DFT results

HSE06 hybrid DFT predicts that the vacancy–zinc complex (V_Al–Zn_Al) in wurtzite AlN (P63mc) (charge 0, spin 1, about Cs symmetry, nucleus: Al with 4 N at 1.84 to 1.89 Å, 1.89 Å from the atom with the most spin, mean of 2 alike) (remark: the ground state is unsure; may be spin-contaminated; the isotropic part lacks core polarization) has an aluminum-27 A-tensor principal value closest to zero of -13.0 MHz, an intermediate-magnitude principal component of A(²⁷Al) of -14.5 MHz and a largest-magnitude principal value of the ²⁷Al hyperfine tensor of -15.2 MHz. HSE06 hybrid DFT predicts that the hafnium–calcium complex (Hf_Al–Ca_Al) in α-Al2O3 (charge -1, spin 1/2, about C3 symmetry, nucleus: Al with 6 O at 1.85 to 1.98 Å, 5.12 Å from the atom with the most spin, mean of 3 alike) (remark: the isotropic part lacks core polarization) has an aluminum-27 A-tensor principal value closest to zero of 1.57 MHz, an intermediate-magnitude principal component of A(²⁷Al) of 1.64 MHz and a largest-magnitude principal value of the ²⁷Al hyperfine tensor of 2.22 MHz.